Pca2_1 HfO₂ (001) slab in vacuum (6 cation layers), [001] polar axis, 1×2 in-plane supercell, 1 extra O²⁻ on the positive surface and 1 missing from the negative surface per 52 Å²
functional: LDA on r2SCAN+rVV10 geometries
remark: not checked against measurements; rough, as the bare film leaves this phase
surface charge-pair formation energy E_f with respect to the clean film (per pair, negative when favoured): 2.692 eV

Pca2_1 ZrO₂ (001) slab in vacuum (6 cation layers), polar axis: c, biaxial strain: -3%, adsorbates per 25 Å² cell: 1 OH⁻ (positive face) + 1 H⁺ (negative face)
functional: one-shot HSE06 on r2SCAN+rVV10 orbitals and geometries
remark: not checked against measurements; rough, as the bare film leaves this phase
E_ads per charge pair put on the faces of the bare film by taking up H₂O (negative if favourable): -0.088 eV

a free-standing (001) film of 6 cation layers cut from polar orthorhombic (Pca21) Hf0.5Zr0.5O2, polar axis c, Hf and Zr in alternate planes, with 1 HCl taken up on each face per 26 Å² cell, faces named by its polarization as cut
functional: HSE06 on r2SCAN+rVV10 geometries
remark: not checked against measurements; the film left that phase as it relaxed, and what it became depends on the search; rough, as the bare film leaves this phase
[E(slab + n HCl) − E(bare slab) − n E(HCl)]/n: -1.363 eV